Relaxed structures from a DFT study of CH3C(CH)OH adsorbed on Ir(100)

They can include metastable forms and reference structures, such as a clean host or a free molecule. Learned potentials proposed many of the starting structures, and made any amorphous part.

A slab (C3H5Ir80O), relaxed in rev-vdW-DF2 with the first 48 atoms held:
89
Lattice="10.9144 0 0 0 10.9144 0 0 0 25" pbc="T T F"
Ir 0 0 6
Ir 2.729 0 6
Ir 5.457 0 6
Ir 8.186 0 6
Ir 0 2.729 6
Ir 2.729 2.729 6
Ir 5.457 2.729 6
Ir 8.186 2.729 6
Ir 0 5.457 6
Ir 2.729 5.457 6
Ir 5.457 5.457 6
Ir 8.186 5.457 6
Ir 0 8.186 6
Ir 2.729 8.186 6
Ir 5.457 8.186 6
Ir 8.186 8.186 6
Ir 1.364 1.364 7.929
Ir 4.093 1.364 7.929
Ir 6.822 1.364 7.929
Ir 9.55 1.364 7.929
Ir 1.364 4.093 7.929
Ir 4.093 4.093 7.929
Ir 6.822 4.093 7.929
Ir 9.55 4.093 7.929
Ir 1.364 6.822 7.929
Ir 4.093 6.822 7.929
Ir 6.822 6.822 7.929
Ir 9.55 6.822 7.929
Ir 1.364 9.55 7.929
Ir 4.093 9.55 7.929
Ir 6.822 9.55 7.929
Ir 9.55 9.55 7.929
Ir 0 0 9.859
Ir 2.729 0 9.859
Ir 5.457 0 9.859
Ir 8.186 0 9.859
Ir 0 2.729 9.859
Ir 2.729 2.729 9.859
Ir 5.457 2.729 9.859
Ir 8.186 2.729 9.859
Ir 0 5.457 9.859
Ir 2.729 5.457 9.859
Ir 5.457 5.457 9.859
Ir 8.186 5.457 9.859
Ir 0 8.186 9.859
Ir 2.729 8.186 9.859
Ir 5.457 8.186 9.859
Ir 8.186 8.186 9.859
Ir 1.359 1.369 11.817
Ir 4.099 1.356 11.809
Ir 6.826 1.365 11.821
Ir 9.554 1.381 11.839
Ir 1.365 4.097 11.827
Ir 4.096 4.094 11.817
Ir 6.825 4.091 11.824
Ir 9.56 4.09 11.816
Ir 1.359 6.818 11.826
Ir 4.087 6.824 11.815
Ir 6.806 6.834 11.806
Ir 9.549 6.821 11.822
Ir 1.366 9.543 11.813
Ir 4.094 9.548 11.817
Ir 6.824 9.555 11.822
Ir 9.545 9.552 11.82
Ir 5.459 0.004 13.639
Ir 8.184 0.014 13.645
Ir 2.755 2.723 13.626
Ir 5.46 2.729 13.639
Ir 2.724 5.453 13.647
Ir 5.441 5.464 13.634
Ir 2.726 8.181 13.64
Ir 5.454 8.186 13.638
Ir 8.179 8.185 13.637
Ir 10.912 8.182 13.642
Ir 0.006 10.882 13.634
Ir 2.732 10.912 13.637
Ir 0.058 2.642 13.688
Ir 8.218 2.772 13.735
Ir 10.884 5.437 13.715
Ir 8.168 5.473 13.674
C 8.689 4.196 15.208
C 10.104 4.579 15.525
O 10.866 3.319 15.772
H 0.88 3.57 15.981
H 7.998 4.166 16.068
H 9.691 6.405 16.588
C 10.28 5.489 16.725
H 0.418 5.782 16.858
H 9.933 4.972 17.638

A slab (C3H5Ir80O), relaxed in rev-vdW-DF2 with the first 48 atoms held:
89
Lattice="10.9144 0 0 0 10.9144 0 0 0 25" pbc="T T F"
Ir 0 0 6
Ir 2.729 0 6
Ir 5.457 0 6
Ir 8.186 0 6
Ir 0 2.729 6
Ir 2.729 2.729 6
Ir 5.457 2.729 6
Ir 8.186 2.729 6
Ir 0 5.457 6
Ir 2.729 5.457 6
Ir 5.457 5.457 6
Ir 8.186 5.457 6
Ir 0 8.186 6
Ir 2.729 8.186 6
Ir 5.457 8.186 6
Ir 8.186 8.186 6
Ir 1.364 1.364 7.929
Ir 4.093 1.364 7.929
Ir 6.822 1.364 7.929
Ir 9.55 1.364 7.929
Ir 1.364 4.093 7.929
Ir 4.093 4.093 7.929
Ir 6.822 4.093 7.929
Ir 9.55 4.093 7.929
Ir 1.364 6.822 7.929
Ir 4.093 6.822 7.929
Ir 6.822 6.822 7.929
Ir 9.55 6.822 7.929
Ir 1.364 9.55 7.929
Ir 4.093 9.55 7.929
Ir 6.822 9.55 7.929
Ir 9.55 9.55 7.929
Ir 0 0 9.859
Ir 2.729 0 9.859
Ir 5.457 0 9.859
Ir 8.186 0 9.859
Ir 0 2.729 9.859
Ir 2.729 2.729 9.859
Ir 5.457 2.729 9.859
Ir 8.186 2.729 9.859
Ir 0 5.457 9.859
Ir 2.729 5.457 9.859
Ir 5.457 5.457 9.859
Ir 8.186 5.457 9.859
Ir 0 8.186 9.859
Ir 2.729 8.186 9.859
Ir 5.457 8.186 9.859
Ir 8.186 8.186 9.859
Ir 1.356 1.363 11.81
Ir 4.094 1.363 11.811
Ir 6.827 1.368 11.811
Ir 9.552 1.367 11.819
Ir 1.363 4.096 11.821
Ir 4.091 4.099 11.835
Ir 6.815 4.099 11.829
Ir 9.55 4.098 11.824
Ir 1.375 6.815 11.833
Ir 4.093 6.825 11.838
Ir 6.814 6.815 11.83
Ir 9.554 6.818 11.825
Ir 1.358 9.553 11.808
Ir 4.092 9.553 11.813
Ir 6.829 9.553 11.808
Ir 9.551 9.55 11.817
Ir 0.001 0 13.637
Ir 2.727 0.007 13.634
Ir 5.459 0.002 13.633
Ir 8.185 0.001 13.637
Ir 0.001 2.726 13.641
Ir 2.724 2.718 13.624
Ir 5.467 2.706 13.63
Ir 8.189 2.727 13.641
Ir 0.008 5.456 13.648
Ir 8.191 5.457 13.646
Ir 0 8.189 13.639
Ir 2.717 8.218 13.629
Ir 5.47 8.22 13.629
Ir 8.189 8.189 13.64
Ir 2.729 5.454 13.74
Ir 5.489 5.458 13.729
C 4.041 5.721 15.318
H 3.454 3.325 15.664
H 4.148 6.757 15.672
C 4.454 4.815 16.334
O 4.05 3.577 16.455
H 5.77 6.246 17.253
C 5.365 5.246 17.435
H 6.189 4.524 17.534
H 4.807 5.237 18.386

A slab (C3H5Ir80O), relaxed in rev-vdW-DF2 with the first 48 atoms held:
89
Lattice="10.9144 0 0 0 10.9144 0 0 0 25" pbc="T T F"
Ir 0 0 6
Ir 2.729 0 6
Ir 5.457 0 6
Ir 8.186 0 6
Ir 0 2.729 6
Ir 2.729 2.729 6
Ir 5.457 2.729 6
Ir 8.186 2.729 6
Ir 0 5.457 6
Ir 2.729 5.457 6
Ir 5.457 5.457 6
Ir 8.186 5.457 6
Ir 0 8.186 6
Ir 2.729 8.186 6
Ir 5.457 8.186 6
Ir 8.186 8.186 6
Ir 1.364 1.364 7.929
Ir 4.093 1.364 7.929
Ir 6.822 1.364 7.929
Ir 9.55 1.364 7.929
Ir 1.364 4.093 7.929
Ir 4.093 4.093 7.929
Ir 6.822 4.093 7.929
Ir 9.55 4.093 7.929
Ir 1.364 6.822 7.929
Ir 4.093 6.822 7.929
Ir 6.822 6.822 7.929
Ir 9.55 6.822 7.929
Ir 1.364 9.55 7.929
Ir 4.093 9.55 7.929
Ir 6.822 9.55 7.929
Ir 9.55 9.55 7.929
Ir 0 0 9.859
Ir 2.729 0 9.859
Ir 5.457 0 9.859
Ir 8.186 0 9.859
Ir 0 2.729 9.859
Ir 2.729 2.729 9.859
Ir 5.457 2.729 9.859
Ir 8.186 2.729 9.859
Ir 0 5.457 9.859
Ir 2.729 5.457 9.859
Ir 5.457 5.457 9.859
Ir 8.186 5.457 9.859
Ir 0 8.186 9.859
Ir 2.729 8.186 9.859
Ir 5.457 8.186 9.859
Ir 8.186 8.186 9.859
Ir 1.381 1.39 11.837
Ir 4.09 1.37 11.819
Ir 6.832 1.358 11.799
Ir 9.557 1.362 11.81
Ir 1.367 4.097 11.823
Ir 4.096 4.095 11.844
Ir 6.825 4.098 11.812
Ir 9.547 4.098 11.815
Ir 1.369 6.815 11.823
Ir 4.093 6.821 11.842
Ir 6.808 6.812 11.83
Ir 9.543 6.818 11.822
Ir 6.829 9.545 11.805
Ir 9.551 9.547 11.816
Ir 1.359 9.556 11.806
Ir 4.095 9.551 11.81
Ir 0 -0.001 13.636
Ir 5.462 0.003 13.632
Ir 5.497 2.703 13.612
Ir 8.191 2.722 13.633
Ir 10.892 2.728 13.64
Ir 8.173 5.455 13.644
Ir 10.898 5.458 13.639
Ir 2.715 8.218 13.632
Ir 5.469 8.215 13.63
Ir 8.185 8.187 13.637
Ir 10.911 8.189 13.639
Ir 2.729 10.899 13.634
Ir 8.186 10.913 13.633
Ir 2.704 2.691 13.693
Ir 5.476 5.437 13.753
Ir 2.654 5.494 13.777
C 4.177 5.66 15.306
H 4.3 3.185 15.638
O 3.321 3.36 15.751
C 3.132 4.788 15.761
H 4.238 6.614 15.848
H 1.242 4.597 16.762
C 2.187 5.149 16.872
H 1.969 6.224 16.856
H 2.634 4.878 17.843

A slab (C3H5Ir80O), relaxed in rev-vdW-DF2 with the first 48 atoms held:
89
Lattice="10.9144 0 0 0 10.9144 0 0 0 25" pbc="T T F"
Ir 0 0 6
Ir 2.729 0 6
Ir 5.457 0 6
Ir 8.186 0 6
Ir 0 2.729 6
Ir 2.729 2.729 6
Ir 5.457 2.729 6
Ir 8.186 2.729 6
Ir 0 5.457 6
Ir 2.729 5.457 6
Ir 5.457 5.457 6
Ir 8.186 5.457 6
Ir 0 8.186 6
Ir 2.729 8.186 6
Ir 5.457 8.186 6
Ir 8.186 8.186 6
Ir 1.364 1.364 7.929
Ir 4.093 1.364 7.929
Ir 6.822 1.364 7.929
Ir 9.55 1.364 7.929
Ir 1.364 4.093 7.929
Ir 4.093 4.093 7.929
Ir 6.822 4.093 7.929
Ir 9.55 4.093 7.929
Ir 1.364 6.822 7.929
Ir 4.093 6.822 7.929
Ir 6.822 6.822 7.929
Ir 9.55 6.822 7.929
Ir 1.364 9.55 7.929
Ir 4.093 9.55 7.929
Ir 6.822 9.55 7.929
Ir 9.55 9.55 7.929
Ir 0 0 9.859
Ir 2.729 0 9.859
Ir 5.457 0 9.859
Ir 8.186 0 9.859
Ir 0 2.729 9.859
Ir 2.729 2.729 9.859
Ir 5.457 2.729 9.859
Ir 8.186 2.729 9.859
Ir 0 5.457 9.859
Ir 2.729 5.457 9.859
Ir 5.457 5.457 9.859
Ir 8.186 5.457 9.859
Ir 0 8.186 9.859
Ir 2.729 8.186 9.859
Ir 5.457 8.186 9.859
Ir 8.186 8.186 9.859
Ir 1.361 1.359 11.809
Ir 4.094 1.362 11.811
Ir 6.826 1.359 11.809
Ir 9.551 1.364 11.813
Ir 1.357 4.088 11.805
Ir 4.091 4.088 11.811
Ir 6.826 4.093 11.811
Ir 9.549 4.092 11.815
Ir 1.372 6.829 11.825
Ir 4.095 6.817 11.847
Ir 6.818 6.825 11.827
Ir 9.553 6.827 11.825
Ir 1.366 9.548 11.82
Ir 4.09 9.543 11.838
Ir 6.816 9.541 11.822
Ir 9.552 9.544 11.82
Ir 2.715 0.012 13.633
Ir 5.472 0.025 13.625
Ir 8.193 0.003 13.636
Ir 10.912 0.002 13.638
Ir 0.001 2.726 13.635
Ir 2.728 2.717 13.633
Ir 5.458 2.727 13.632
Ir 8.185 2.726 13.636
Ir 2.701 5.412 13.621
Ir 5.481 5.42 13.637
Ir 8.192 5.454 13.639
Ir 10.909 5.454 13.636
Ir 0.012 8.187 13.645
Ir 8.193 8.19 13.643
Ir 2.718 8.181 13.745
Ir 5.499 8.209 13.771
C 4.001 7.68 15.252
H 3.929 6.631 15.6
C 4.977 8.444 15.984
H 3.998 10.368 15.988
H 6.032 6.875 16.383
C 4.769 9.819 16.546
H 5.708 10.391 16.566
O 5.878 7.765 16.764
H 4.424 9.7 17.588
